First-principles data

Task: estimate the r²SCAN result for Ag2Ca(CO3)2 [R-3, No. 148].
Answer: calculated density 4.54 g cm⁻³, energy relative to competing phases 27 meV atom⁻¹ and cohesive energy 5.19 eV/atom